We ran r2SCAN+U on Fe11InO16 (#63) and found that its mean Bader atomic volume of iron is 8.6 Å³, its mean Bader atomic volume of indium is 13.9 Å³ and its mean Bader atomic volume of oxygen is 12.5 Å³.

When wurtzite HgS (P63mc) is calculated with r2SCAN+rVV10, the avg. Bader charge (Hg) is 0.60 e and the avg. Bader charge (S) is -0.60 e.

When BaGa2Al2 (I4/mmm) is calculated with r2SCAN, the absorption cross section per unit volume of a small sphere in water from 400 to 700 nm is 10 μm²/μm³ and the absorption cross section per unit volume of a small sphere in water from 700 to 1350 nm is 4.8 μm²/μm³.

We ran r2SCAN on Hf5ZrFe4 (#123) and found that its largest on-site spin moment (sphere-integrated) is 1.25 μB.

We ran r2SCAN+rVV10 on BiIBr4 (#15) and found that its mean Bader atomic volume of bismuth is 22.0 Å³, its mean Bader atomic volume of iodine is 43.5 Å³ and its mean Bader atomic volume of bromine is 36.9 Å³.

We ran r2SCAN+rVV10 on Ba3Sn4Bi4 (#71) and found that its avg. Bader charge (Ba) is 1.30 e, its avg. Bader charge (Sn) is -0.30 e and its avg. Bader charge (Bi) is -0.67 e.

When Ti4MnCo3 (#123) is calculated with r2SCAN, the Ti-3d N(E_F) per eV per Ti atom is 0.49, the Mn-3d N(E_F) per eV per Mn atom is 0.34 and the Co-3d N(E_F) per eV per Co atom is 0.18.

When Ti6Nb3Au (#11) is calculated with r2SCAN, the volume per atom is 17.4 Å³/atom.

When CoGeIrO6 (#163) is calculated with HSE06, the calculated bandgap is 1.17 eV.

We ran r2SCAN + spin-orbit coupling on AgHg2GaS4 (#121) and found that its hole-band spin splitting is 41 meV, its linear-in-k valence-band spin-splitting parameter is 0.33 eV Å, its spin splitting of the conduction band is 0.00 meV and its spin-splitting parameter α of the conduction band is 0.14 eV Å.

We ran r2SCAN on ZnBeSe2 (#122) and found that its energy separation ΔE to the next valence band is 0.00 eV.

We ran r2SCAN on La2Pd2AsPO2 (P4mm) and found that its shear modulus is 41.6 GPa, its modulus of elasticity in tension is 109 GPa, its Poisson's ratio (μ) is 0.31, its calculated density is 7.12 g/cc, its hydrostatic bulk modulus is 91.4 GPa and its universal anisotropy factor A_U is 0.50.